Task: estimate the r2SCAN result for a free-standing 1.18 nm thick (111) film of Al3Sc in Pm-3m (5 atomic layers, with 3.5 N atoms/nm² adsorbed in an ordered layer on the top face).
Answer: electronic density of states D(E$_{F}$) per atom of the conducting material 0.348 states/(eV atom)

Q: What does r²SCAN on PBEsol geometries give for random substitution of aluminum by zirconium in zirconium trialuminide (Al$_{3}$Zr) in I4/mmm (D023 phase, concentration of 16% on the Al sublattice, or 12.0 per 100 total lattice sites)?
A: The g(E$_{F}$), electronic density of states per atom at the Fermi level is 0.49 states/(eV atom).